Computed values

Compound & Space group & Functional & Result & experimental value \\
\hline
PbGe$_2$O$_6$ & P$\bar{3}$1m, No. 162 & DFT (PBEsol) & enthalpy of formation -1.46 eV/atom & - \\
Pd$_3$VTe$_4$ & P$\bar{4}$3m, No. 215 & DFT (PBE) & average volume per atom 28.8 Å³ per atom & - \\
SrLaNI$_2$ & C2/m, No. 12 & r²SCAN+rVV10 & average volume per atom 32.2 Å³ per atom & - \\
sulvanite-type copper niobium sulfide & - & hybrid DFT (HSE06) & calculated band-gap energy 2.61 eV & - \\
Ca(IO3)2 & C2/c & DFT (r2SCAN) & crystallographic density D$_x$ 4.38 g cm⁻³; decomposition energy (negative if stable) 28 meV/atom; E$_{coh}$ per atom 3.49 eV/atom & Ca(IO3)2 (lautarite, P21/c): density = 4.519 g/cm³ \\
Mn$_2$IrGe & I$\bar{4}$m2, No. 119 & DFT (r2SCAN) & average volume per atom 14.0 Å³ per atom & - \\
TiBeAs & P4/nmm, No. 129 & r²SCAN+rVV10 & average volume per atom 13.5 Å³ per atom & - \\
FeO(OH) (iron(III) oxide-hydroxide) & Pca2$_1$, No. 29 & DFT (r2SCAN) & stabilization energy of the best altermagnetic state over the best non-altermagnetic state 55.3 meV per magnetic atom & - \\
HfTi$_2$O$_6$ & C2/m, No. 12 & r²SCANh & calculated band-gap energy 4.40 eV & - \\
CaAl$_2$ThO$_6$ & Pmn2$_1$, No. 31 & PBEsol, Reuss's bound at 300 K & bulk modulus in the Reuss approximation at 300 K calculated with the PBEsol functional 177.6 GPa & - \\
KMgAlF6 & F-43m & DFT (PBE) & crystallographic density D$_x$ 2.91 g cm⁻³; decomposition energy (negative if stable) 20 meV/atom; E$_{coh}$ per atom 4.80 eV/atom & - \\
BaNb$_2$O$_6$ (barium metaniobate) & P2$_1$/c, No. 14 & DFT (PBE) & magnetization M 0.00 μB per atom & - \\
UNF & P4/nmm, No. 129 & DFT (r2SCAN) & enthalpy of formation -2.77 eV/atom & - \\
EuMg$_2$Sb$_2$ & P$\bar{3}$m1, No. 164 & DFT (r2SCAN) & enthalpy of formation -0.92 eV/atom & - \\
BaHgO$_2$ & Pnnm, No. 58 & HSEsol & calculated band-gap energy 4.05 eV & - \\
Na$_2$Si$_5$B$_{50}$O$_{18}$ & P1, No. 1 & r²SCAN+rVV10 & modulus of rigidity 78 GPa; Young modulus 193 GPa & - \\